Compound & Symmetry & System & Method & Remark & Result & experiment \\
\hline
PbSn₂S₂Se(110) & No. 36 & film 17.0 angstroms in thickness & HSE06 & doubtful: the cells may differ in a second way, such as a distortion that only some of them made, so their differences needn't come from the stated change & ionization energy 4.90 eV & - \\
Co₇CuAg₂ & No. 38 & - & EAM (force field) & - & shear modulus (Hill average) 44.59 GPa; Young's modulus (Hill average) 121.2 GPa; highest zone-centre vibration of the computed cell 288.2 cm⁻¹; energy of mixing from Co7Ag3 and Co7Cu3 in the Amm2 structure -4.091 meV/atom; Poisson's ratio (Hill average) 0.359; longitudinal speed of sound in a polycrystal 4.701 km/s & - \\
Mg₄Ir₂GeSi(112̄0) & No. 187 & film 8.4 angstroms in thickness & HSE06 & - & density of states within about 0.2 eV of the Fermi level 0.239 states/eV per atom & - \\
Ag₃PTe₄(100) & No. 31 & film 13.0 angstroms in thickness & HSE06 & - & electron affinity 3.57 eV & - \\
V₂Mo₁₃(110) & No. 2 & film 8.3 angstroms in thickness & BLYP & - & density of states within about 0.2 eV of the Fermi level 0.886 states/eV per atom & - \\
Ti₂TaNbC₄(110) & No. 99 & film 8.8 angstroms in thickness & HSE06 & - & calculated band gap 0.00 eV & - \\
SnGeSi₆ & No. 25 & V_Si⁰ center (site 3 of 6), pure-element reservoirs, 32-atom supercell & optB86b-vdW & doubtful: it includes the strain energy of another functional's geometry & formation energy 1.47 eV & - \\
MgCd3HgTe5 & Cm & (010) surface, 6.9 Å film & rMS-RPBEl & - & electron affinity 3.50 eV & - \\
Na₅NpO₆ & No. 12 & F_O center (site 1 of 2), 1 out of 18 & PBEsol & - & substitution energy -1.81 eV & - \\
Ag2CdSiS2Se2 & Fmm2 & (110) surface, 14.1 Å film & optPBE-vdW & doubtful: it includes the strain energy of another functional's geometry & surface energy 0.65 J/m2 & - \\
CdS & P42/mnm & (110) surface, 7.5 Å film & r2SCAN & - & calculated band gap 0.00 eV & bulk CdS (hexagonal, P63mc): band gap = 2.42 eV \\
ZrSe₂ & No. 29 & - & r2SCAN & - & volume 23.4 Å³/atom & - \\